[r2SCAN meta-GGA] Au solute at the Σ13 (431)/[-111] symmetrical tilt grain boundary of bcc Mo, substituting on the most compressed Mo site, one solute atom per 1.01 nm² (remark: this method missed its lab check): segregation energy from a substitutional site in bulk Mo (negative if bound) = -0.80 eV